Computed values

Q: What does LDA give for a (110) film of ordered Sr0.5Ca0.5Ag (about 11 Å thick, with barium in place of the outermost calcium)?
A: The N(E) within ~0.2 eV of EF is 0.761 states/eV per atom.

Q: What does r2SCAN give for a sheet of WSeTe?
A: The length of lattice vector a is 3.375 Å, the unit-cell parameter b is 6.243 Å and the thickness between the outermost atoms is 3.732 Å.

Task: estimate the GW (G0W0@PBE) result for InAl5P2As4 in P3m1.
Answer: computed largest energy gap near the Fermi level 1.073 eV and computed energy gap between occupied and unoccupied states 1.073 eV

Q: What does HSE06 give for the (10-10) surface of Na3Ba3PBi2 in P-62m (21.7 Å thin film)?
A: The computed energy band gap is 0.71 eV.

Task: estimate the PBEsol result for the (100) surface of UPTe in I4/mmm (8.0 Å thin film).
Answer: computed energy band gap 0.00 eV

Q: What does r2SCAN give for GeSi7 in Pmm2?
A: The computed largest energy gap near the Fermi level is 0.479 eV and the computed energy gap between occupied and unoccupied states is 0.479 eV.

Task: estimate the rev-vdW-DF2 result for Ga substituting for Cd (site 1 of 3) in Cd3HgZnS5 in P1 (1 in 9) (remark: doubtful: it includes the strain energy of another functional's geometry).
Answer: substitutional energy 0.42 eV

Q: What does r2SCAN+D3(BJ)-ATM give for the (100) surface of ZnAlNO in Pca21 (11.0 Å thin film)?
A: The ionisation energy is 5.67 eV.

Task: estimate the HSE12s+SOC result for the (10-10) surface of Rb2LiRhBr6 in P-3m1 (12.6 Å thin film).
Answer: computed smallest direct gap 3.339 eV

Task: estimate the PBEsol result for the (001) surface of ZnAs2 in P43212 (19.3 Å thin film).
Answer: ionisation energy 4.70 eV

Task: estimate the HSE06 result for the (11-20) surface of HfZr2NbN4 in R3m (6.4 Å thin film).
Answer: computed energy band gap 0.00 eV

Task: estimate the PBEsol result for a V_Pd^{0} center (7-fold site) in Pd3Te4 in C2/m (simulation box of 28 atoms).
Answer: N(E) within ~0.4 eV of EF 0.513 states/eV per atom